First-principles data

Calculations on an O atom (bonded to 1 In and 2 Zn; 3.22 Å from the defect) at an O vacancy (charge 0; the missing O was bonded to 2 In and 1 Ga; nearest metals In at 1.7 Å, Ga at 1.7 Å, In at 1.8 Å, Zn at 3.4 Å and In at 3.8 Å) in low-density non-crystalline InGaZnO4 (mass density 4.75 g/cm³) with r²SCAN (remark: not checked against measurements; a learned potential made the glass; with the core hole its sign may differ) yield an initial-state ΔBE(O 1s) vs. the O mean in the defect-free film of -0.62 eV and an O 1s binding energy shift without final-state effects, relative to the same atom in the absence of the defect of -0.03 eV. Calculations on strontium- and silicon-codoped wurtzite GaN, with 4.17% and 4.17% of cation sites occupied, respectively (cell and ions relaxed to zero stress, one Ga44Sr2Si2N48 SQS cell, single ferroelectric domain) with LDA (remark: the same calculation in r2SCAN+rVV10 missed its lab check) yield a 33 component of the piezoelectric strain tensor d of 3.0 pm/V, a 31 component of the piezoelectric strain tensor d of -1.6 pm/V, a 15 component of the piezoelectric strain tensor d of -4.0 pm/V and an effective thin-film piezoelectric constant d33,f, clamped in plane, along c of 2.12 pm/V. With r2SCAN ΔSCF on r2SCAN+rVV10 geometries, we obtain for a surface Si atom (bonded to 3 Si, and to S of the adsorbate; 0.5 Å below the adsorbate-free surface's top heavy atom) beside intact adsorbed BuSH on p(2×2) asymmetric-dimer reconstruction of clean Si(100) (adsorbed at an areal density of 0.85/nm²) (remark: its lab check passed, but had no case like this) a Si 2p3/2 BE (vs. E_vac of the adsorbate-free surface, one-point calibration to experiment) of 104.88 eV, a Si 2p3/2 binding energy shift relative to the substrate peak of 0.64 eV, an initial-state term of ΔEB(Si 2p3/2) relative to the substrate line of 0.57 eV and a screening component of the substrate-referenced silicon 2p3/2 binding-energy shift of 0.07 eV. Calculations on a single Ru adatom on two layers of pseudomorphic Cu on Ir(111) with transition-state theory on RPBE with r2SCAN+rVV10's prefactor (remark: not checked against measurements; the adatom is metastable, as it's lower once it enters or rearranges the surface; it's partly embedded in the top layer; the added element's arrangement is assumed; only a scale, as the barrier is under 3 kT) yield a surface-diffusion hop rate per path, lowest-barrier direction, 100 °C of 3.6e+11 s⁻¹, a surface-diffusion hop rate per path, lowest-barrier direction, 250 °C of 7.6e+11 s⁻¹ and a surface-diffusion hop rate per path, lowest-barrier direction, 400 °C of 1.1e+12 s⁻¹. Calculations on the band of the Si-O stretch of O bonded to Hf and Si (mixed with the motion of the slab's own bonds; one mode per cell) at the reacting site after the step O-H* + Hf(MeCp)2Me(OMe) → O-Hf(MeCp)2(OMe)* + CH4 on alpha-cristobalite SiO2 (101) surface carrying 4.9 × 10¹⁴ single silanols/cm² (slab model with a cell area of 1.6 nm²) with PBEsol (remark: not checked against measurements; the product may have lower forms; rough, from few k-points) yield an IR intensity per cell summed over both in-plane directions of 55 km/mol. With r2SCAN+rVV10, we obtain for a free-standing ZrO2 slab (parent phase: polar orthorhombic Pca21, orientation: (011), cation layers: 8) (unpassivated film, in-plane lattice biaxially strained by +1.5%, c is the polar axis, surface names follow its pre-relaxation polarization) (remark: not checked against measurements; the film left that phase as it relaxed, and what it became depends on the search) an average bond distance in metal layer 1 counting from the positively polarised surface of 2.122 Å, an average bond distance in metal layer 2 counting from the positively polarised surface of 2.146 Å, an average bond distance in metal layer 3 counting from the positively polarised surface of 2.124 Å, an average bond distance in metal layer 4 counting from the positively polarised surface of 2.132 Å, an average bond distance in metal layer 5 counting from the positively polarised surface of 2.131 Å and an average bond distance in metal layer 6 counting from the positively polarised surface of 2.124 Å. With LAK on r2SCAN geometries, we obtain for an In atom (neighbours O at 2.13, 2.16, 2.22, 2.26 and 2.36 Å; nearest metal Zn at 3.09 Å; 2.0 Å from the defect) with the most spin in its sphere at an O vacancy (charge +1; the missing O was bonded to 1 In and 2 Zn; nearest metals In at 2.0 Å, Zn at 2.1 Å, Zn at 2.2 Å, In at 3.3 Å and Ga at 3.5 Å) in amorphous In-Ga-Zn oxide (In:Ga:Zn = 3:1:2) (remark: not checked against measurements; a learned potential made the glass; the isotropic part lacks core polarization; this form is never the stable one in HSE06) an isotropic hyperfine constant A_iso of ¹¹⁵In of 2678 MHz, a weakest principal hyperfine coupling to the indium-115 nucleus of 2602 MHz, an A_mid(¹¹⁵In) (hyperfine principal value of intermediate magnitude) of 2605 MHz and a ¹¹⁵In hyperfine coupling tensor principal component (largest in magnitude) of 2825 MHz. With LAK, we obtain for F substituting for N in a TiN(001)/monoclinic HfO2(010)/TiN(001) stack (in the interfacial atomic layer of the electrode at interface 1, 5 Ti nearest neighbours, areal density 9.4×10¹³ cm⁻²) (remark: one site in one model; only its sign was checked against measurements) a shift in electron barrier height (positive if the EWF increases) of -0.12 eV. Calculations on the reaction cyclo[C(CH2CH3)CH2CH2CHCH]* → EtCpH* + H* on Ru(0001) (EtCpH: 1-ethylcyclopentadiene) with harmonic transition-state theory on rev-vdW-DF2 (remark: this method missed its lab check on barriers) yield a log10(k1/s⁻¹), forward step, T = 200 °C of 9.9, a log10(k1/s⁻¹), forward step, T = 300 °C of 10.5, a log10(k1/s⁻¹), forward step, T = 400 °C of 11.0 and a log10 of the reverse reaction rate per site in s⁻¹ at unit coverages and 300 °C of 5.9. With r²SCAN, we obtain for As on O's site in beta-Ga2O3 (C2/m) (in its lowest form at each charge) (remark: not checked against measurements) a minimum principal component of the elastic dipole tensor, charge state -1, Fermi level at the valence band maximum (positive for expansion) of 17.5 eV, an intermediate principal component of the defect elastic dipole in charge state -1, Fermi energy at the valence-band maximum, positive for a defect that expands the host of 19.0 eV and an elastic dipole tensor, max. principal value (q = -1, EF at VBM, > 0 for expansion) of 30.4 eV. With HSE06 on r2SCAN geometries, we obtain for an O vacancy holding two H (charge +1; as two H on metals; the missing O was bonded to 1 In and 3 Zn; nearest metals In at 1.9 Å, Zn at 2.1 Å, Zn at 2.2 Å, Zn at 2.4 Å and In at 3.3 Å) in amorphous indium-zinc oxide (1:3 In:Zn) (remark: not checked against measurements; a learned potential made the glass; the structure isn't a minimum in HSE06; this form is never the stable one in HSE06) a standard deviation of the full EPR spectrum due to In, Ga and H hyperfine splittings of 14.1 mT, a standard deviation σ of the entire In, Ga and H hyperfine pattern in ESR after removing the nucleus with the largest contribution of 2.8 mT and a spin PR (fraction of the ~150-atom supercell) of 0.036. With PBEsol (partly with r2SCAN force constants) + T-matrix and Boltzmann transport, we obtain for Ni_i in zinc-blende BN (defect density 1e20 cm-3, +2 charge state, 2 unpaired spins, electron-phonon scattering not included) (remark: the same calculation in r2SCAN missed its lab check on dopants that give free carriers; the defect's scattering is probably a little low; leaves out scattering by the defect's spin or reorientation; rough, as a distortion around the defect is nearly unstable) a mean phonon-defect scattering rate τ⁻¹ at a frequency of 3 THz of 2.8 ns⁻¹, a mean phonon-defect scattering rate τ⁻¹ at a frequency of 4 THz of 12 ns⁻¹, a mean phonon-defect scattering rate τ⁻¹ at a frequency of 6 THz of 270 ns⁻¹, a mean phonon-defect scattering rate τ⁻¹ at a frequency of 8 THz of 430 ns⁻¹, a mean phonon-defect scattering rate τ⁻¹ at a frequency of 12 THz of 260 ns⁻¹ and a mean phonon-defect scattering rate τ⁻¹ at a frequency of 16 THz of 150 ns⁻¹. With r²SCAN, we obtain for the Σ11 (332)[1-10] symmetric tilt grain boundary in rock-salt MgO (remark: from thin grains and few k-points, so it can be tenths of an eV off; the two grains' band edges are offset, which narrows the gap) a highest occupied level relative to the bulk VBM of 0.84 eV and a lowest unoccupied state energy referenced to the bulk conduction-band minimum of -1.27 eV. With rev-vdW-DF2, we obtain for the reaction CHC* → C2* + H* on Hf/N-terminated HfN(100) (remark: the program warned about an electronic state) a TS C···H distance (bond cleavage) of 1.52 Å, a ν‡ (magnitude of the imaginary frequency, fixed slab) of 1030 cm⁻¹, a net charge on the adsorbate at the saddle point (Bader partitioning) of -1.38 e and a change in forward activation energy on including zero-point energy of -0.15 eV. Calculations on a Ga atom (bonded to 4 O; 3.76 Å from the defect) at interstitial H (charge +1; as a hydroxyl; nearest metals Ga at 2.4 Å, Zn at 2.4 Å, Ga at 2.6 Å, Ga at 3.1 Å and Ga at 3.2 Å) in amorphous gallium-zinc oxide (5:1 Ga:Zn) with r²SCAN (remark: not checked against measurements; a learned potential made the glass; without the cell's charged background, about 0.2 eV higher per unit of positive charge; with the core hole its sign may differ) yield an initial-state ΔBE(Ga 1s) vs. the Ga mean in the defect-free film of 0.42 eV and a Ga 1s binding energy shift without final-state effects, relative to the same atom in the absence of the defect of 0.13 eV. Calculations on gaseous AlMe2(OH2)⁻ (singlet, in loosely held pieces, anion of: aquadimethylaluminium) with ωB97X-D3(BJ) yield a shortest Al–C distance of 2.044 Å and a distance between the aluminum and oxygen atoms of 3.693 Å. Calculations on Cl substituting for Mo at the coincidence interface of tetragonal MoSi2(110) with Si-terminated 3C-SiC(111) (solute occupying the most open Mo site, one per 0.71 nm², surface cells matched 4:9, rotated by 0.1°, SiC strained -2% and -2.3%) with r²SCAN (remark: not checked against measurements; an idealized interface, with no sites tried inside the SiC; the solute relaxes over 1 Å off that site) yield a bulk-to-segregation-site energy difference for the solute, substitutional in bulk MoSi2 as reference (negative = exothermic segregation) of -4.25 eV. Calculations on w-GaN ((0001) epitaxial film, +1% biaxial strain, polarization reversal of 48 formula units along the lowest path found without constraints) with r2SCAN+rVV10 (remark: not checked against measurements) yield an energy barrier for polarization reversal of 121.4 meV per formula unit. With rev-vdW-DF2, we obtain for SiI(CH3)2(a) → Si(CH3)2(a) + I(a) on the Cu(111) facet (remark: this method missed its lab check; an adsorbate has partly split) a transition-state energy relative to the adsorbed reactant of 0.01 eV. With optB88-vdW//rev-vdW-DF2, we obtain for the (101) surface of Mo5Si3 (I4/mcm) (outer planes as cut: Si/Mo/MoSi/Mo at depths of 0.0/0.3/0.4/0.5 Å, axes: 9.7 × 9.7 × 4.9 Å) (remark: not checked against measurements) a work function Φ of 4.65 eV. With DD-PBE0 on HSE06 geometries, we obtain for C_Si in β-Si3N4 (q = -3, S = 1/2, approximately C1 symmetry) (remark: this charge is never the stable one) a total spin population on the C atoms of 0.69 electrons, a total spin population on the N atoms of 0.22 electrons and a total spin population on the Si atoms of 0.09 electrons. With r²SCAN, we obtain for the Σ19 (116)[1-10] symmetric tilt grain boundary in rock-salt TiN (remark: not checked against measurements) a grain boundary energy of 2.495 J m⁻² and a Vxs/A of 1.20 Å. With HSE06-D3//r2SCAN+rVV10, we obtain for Hf(NMe2)4 adsorbed on Si0.5Ge0.5(100)-(2×1), with one Cl on each dimer atom (coverage 0.82 per nm², reacted: HfC8H24N4Cl (with Cl from the surface, on Si)) (remark: not checked against measurements; one random arrangement of the alloy; other products may be lower) an energy change on reactive adsorption of the gas-phase molecule (negative if exothermic) of -1.14 eV. Calculations on an isolated pair of neutral Co and I atoms (lowest electronic state found, relative to the separate atoms) with scalar-relativistic r2SCAN (remark: not checked against measurements) yield an interatomic potential at 0.3 Å of 8836.4 eV, an interatomic potential at 0.35 Å of 5956.2 eV, an interatomic potential at 0.4 Å of 4173.1 eV, an interatomic potential at 0.45 Å of 2987.9 eV, an interatomic potential at 0.5 Å of 2132.5 eV and an interatomic potential at 0.6 Å of 1143.4 eV. Calculations on a regular Hf-O bond near the interface of amorphous HfO2 on amorphous In2O3 (2.0 Å into the amorphous HfO2 from interface 1, total charge 0, reaction: Hf-O + H2 → Hf-H + H-O) with r2SCAN+rVV10 + transition-state theory with a kT/h prefactor (remark: one path at one site in one model; may include a change elsewhere in the stack; not checked against measurements) yield a common logarithm of the forward rate coefficient in s⁻¹, with zero-point correction, at 125 °C of 3.3, a common logarithm of the forward rate coefficient in s⁻¹, with zero-point correction, at 400 °C of 7.5, a log10(k_rev/s⁻¹) with zero-point energy correction at 125 °C of 7.9 and a log10(k_rev/s⁻¹) with zero-point energy correction at 400 °C of 10.2. Calculations on a-HfO2/a-Al2O3 interface with a nearby oxygen vacancy (0.1 Å into the amorphous Al2O3 from interface 1, total charge +1, reaction: H in the O vacancy → the vacancy + H on a nearby anion) with r2SCAN + harmonic transition-state theory (remark: one path at one site in one model; only H's modes are counted; no tunnelling; not checked against measurements) yield a kH/kD for the forward reaction at 125 °C of 1.7 and a kH/kD for the forward reaction at 400 °C of 1.5. Calculations on Re2LaSi2 (Imma) (structure optimized with r2SCAN, axes chosen so that c > b > a) with r2SCAN + SOC yield a ρλ along the a axis at constant λ of 22.6 ×10⁻¹⁶ Ω m², a ρλ along the b axis at constant λ of 28.9 ×10⁻¹⁶ Ω m², a resistivity–mean free path product for transport along c, constant-λ approximation of 120 ×10⁻¹⁶ Ω m² and a product of bulk resistivity and electron mean free path ρ0λ (constant λ, conductivity averaged over directions) of 34.4 ×10⁻¹⁶ Ω m². With HSE06, we obtain for Re_Ge in alpha-GeTe a nearest-neighbor Re-Te distance (charge state -1) of 2.64 Å and a Re dopant offset from the lattice site at q = -1 of 0.17 Å. With r²SCAN, we obtain for nitrogen incorporated in place of oxygen in an amorphous oxide of In, Ga and Zn in the atomic ratio 5:1:6 (charge 0, with N bonded to Zn at 1.96 Å, Zn at 1.98 Å, Zn at 1.99 Å, In at 2.21 Å) (remark: a learned potential made the glass) a Bader charge of that N of -1.23 e. With ωB97M-V//PBE0-D3(BJ), we obtain for the gas-phase reaction SiH2Me2 → SiMe2 + H2 an enthalpy of reaction at 298 K of 229.7 kJ mol⁻¹, a reaction Gibbs free energy at 298 K and 1 bar of 189 kJ mol⁻¹, a reaction Gibbs free energy at 500 K and 1 bar of 162 kJ mol⁻¹ and a reaction Gibbs free energy at 700 K and 1 bar of 134 kJ mol⁻¹. With DD-r2SCAN, we obtain for P on Si's site next to a vacancy of C in 3C-SiC (F-43m) (in its lowest form at each charge) (remark: not checked against measurements) a (1+/2+) thermodynamic transition level above the valence band edge of 1.28 eV, a pressure dependence of the (+2/+1) level above EV, d(ET − EV)/dP of -4 meV/GPa and a pressure coefficient of EC − ε(+2/+1) of 2 meV/GPa. Calculations on Ge-doped layered hexagonal GaN with charge-compensating cation vacancies (Ge on 6.25%, vacancies on 2.08% of cation sites), layers held flat (0 GPa, Ga44Ge3N48 quasirandom supercell, single configuration) with HSE06 on r2SCAN+rVV10 geometries (remark: not checked against measurements) yield a VBM position with the wurtzite VBM as zero, anion-aligned of -0.48 eV and a CBO with respect to the wurtzite phase (anion-aligned, positive if higher than in wurtzite) of -0.05 eV.